First-principles data

With PBEsol, we obtain for a N atom occupying a C lattice site in Fe<sub>2</sub>CoGaC (iron cobalt gallium carbide) (P2/m, #10) (1 in 6) a density of states within about 0.4 eV of the Fermi energy of 0.954 states/eV per atom, a DOS spin polarization near E<sub>F</sub> of -27.58 %, a total spin magnetic moment of the cell of 10.92 μ_B and a maximum local spin moment of 0.870 μ_B. With PBEsol, we obtain for a neutral Au self-interstitial in Pd-Au-In compound Pd<sub>2</sub>Au<sub>3</sub>In (Fddd, #70) (36-atom cell, from the pure elements) a formation energy E<sub>f</sub> of 3.80 eV. Calculations on a thin (110)-oriented layer of ordered Sr<sub>1.5</sub>Ca<sub>0.5</sub>Zn (about 8 Å thick) with r2SCAN yield a density of states within about 0.2 eV of the Fermi energy of 0.959 states/eV per atom. With GFN1-xTB (tight binding), we obtain for a Hg atom occupying a Cu lattice site (site 2 of 2) in Cu<sub>2</sub>I<sub>3</sub> (copper iodide) (Cc, #9) (1 in 12) a density of states within about 0.4 eV of the Fermi energy of 1.736 states/eV per atom. With SevenNet-0 (machine-learned potential), we obtain for a P atom occupying a C lattice site in Nb<sub>4</sub>ZnAlC<sub>2</sub> (niobium zinc aluminum carbide) (P-6m2, #187) (1 in 8) a substitution energy E<sub>sub</sub> of 0.72 eV. Calculations on a (010)-oriented surface of Ag<sub>2</sub>TeS<sub>2</sub>Se (Cmc2<sub>1</sub>, #36) (8.4 Å film) with r2SCAN yield an ionisation energy of 5.46 eV. Calculations on a (0001)-oriented surface of Co-Cu compound CoCu<sub>4</sub> (R-3m, #166) (10.3 Å film) with r2SCAN yield a specific surface energy of 1.53 J/m^2. Calculations on CrB-type ScSi with LDA yield a density of states within about 0.4 eV of the Fermi energy of 0.549 states/eV per atom. Calculations on Cd<sub>2</sub>ZnS<sub>2</sub>Te (P3m1, #156) with HSE06 (remark: doubtful: it includes the strain energy of another functional's geometry) yield a formation enthalpy of -0.73 eV/atom. Calculations on Fr<sub>2</sub>BiF<sub>6</sub> (francium bismuth fluoride) (P-3m1, #164) with r2SCAN-L (remark: doubtful: it includes the strain energy of another functional's geometry) yield a formation enthalpy of -2.53 eV/atom. Calculations on a (10-10)-oriented surface of La-Rh-Co compound La<sub>6</sub>RhCo (R-3, #148) (9.7 Å film) with PBEsol yield a specific surface energy of 0.73 J/m^2. With r2SCAN+rVV10, we obtain for a (110)-oriented surface of Li-Nb-Fe-Sn compound LiNbFeSn (F-43m, #216) (8.6 Å film) (remark: doubtful: it includes the strain energy of another functional's geometry) a specific surface energy of 1.69 J/m^2. With PBEsol, we obtain for a (010)-oriented surface of Zr-Ni-Cu compound Zr<sub>2</sub>NiCu (P2<sub>1</sub>/m, #11) (8.3 Å film) a density of states within about 0.2 eV of the Fermi energy of 0.995 states/eV per atom. Calculations on the (101) surface of Mo4Rh5Zn (P4/mmm) (10.8 Å film) with MACE-MPA-0 (machine-learned potential) yield a specific surface energy of 2.46 J/m^2. Calculations on a (110)-oriented surface of CsVCl<sub>6</sub> (cesium vanadium chloride) (F-43m, #216) (7.1 Å film) with HSE06 yield an EA of 5.81 eV. With PBEsol, we obtain for a (110)-oriented surface of Y<sub>5</sub>SnS<sub>4</sub> (yttrium tin sulfide) (I4/m, #87) (12.5 Å film) a density of states within about 0.2 eV of the Fermi energy of 0.400 states/eV per atom.